First-principles data

We ran HSE06 on the (0001) face of NbNi₃ in No. 166 (19.2 Å film) and found that its calculated band gap is 0.00 eV.
When Re substituting for Al (6-fold site) in Cu2Al3 in P-3m1 (1 in 18) is calculated with HSE12s, the density of states within about 0.4 eV of the Fermi level is 0.249 states/eV per atom.
We ran N12 on the (001) surface of Ca2AgGaN in P21/m (14.7 Å film) and found that its work function is 2.33 eV.
We ran HSE06 on the (0001) face of Mg₃Ag₂Ga₄Al₂ in No. 164 (12.2 Å film) and found that its work function is 4.13 eV.
We ran PBE0 on ordered InAs₀.₂₅Sb₀.₇₅ in No. 121 and found that its calculated widest gap near the Fermi level is 0.731 eV and its calculated gap between filled and empty levels is 0.731 eV.
When a neutral interstitial O atom in LaCo₂B₂ in No. 139 (25-atom cell, from the pure elements) is calculated with r2SCAN, the defect formation energy is -4.14 eV.
When Rh2AgZn3 in Cmmm is calculated with PET-MAD-S 1.6 (machine-learned potential), the lowest optical phonon at the zone centre (negative if imaginary) is 73.83 cm⁻¹.
When Bi substituting for Pb in Pb2TaRuO6 in R-3 (1 in 6) is calculated with r2SCAN, the lattice constant a is 5.713 Å, the lattice constant c is 13.69 Å, the mean distance from the doped site to its 12 nearest neighbours is 2.805 Å and the change in volume per atom is 0.750 %.
When a nanosheet of Hf₃TaSe₈ in No. 10 (2 layers) is calculated with rVV10, the cleavage energy is 0.43 J/m2.
When the (100) face of SrSnS₂ in No. 31 (8.3 Å film) is calculated with HISS, the calculated band gap is 2.11 eV.
When a neutral Nb vacancy in HfTa2Nb2C5 in R-3m (40-atom cell) is calculated with OFR2, the density of states within about 0.4 eV of the Fermi level is 0.289 states/eV per atom.
When CuGaAl in P4/nmm is calculated with MGGAC, the density of states within about 0.4 eV of the Fermi level is 0.263 states/eV per atom.
When a substitutional As impurity at the Bi site in YbAgBi in No. 186 (1 in 12) is calculated with optB86b-vdW (remark: doubtful: it includes the strain energy of another functional's geometry), the substitution energy is -0.45 eV.
When a neutral Se vacancy defect (site 8 of 8) in TaWMo₂Se₈ in No. 8 (24-atom cell) is calculated with optB88-vdW, the density of states within about 0.4 eV of the Fermi level is 0.207 states/eV per atom.
We ran r2SCAN on a substitutional Pb impurity at the Ti site in TiAl₂ in No. 12 (1 in 18) and found that its substitution energy is 3.87 eV.
When ordered In₀.₃₇₅Ga₀.₆₂₅As in No. 42 is calculated with HSE06, the calculated widest gap near the Fermi level is 0.844 eV and the calculated gap between filled and empty levels is 0.844 eV.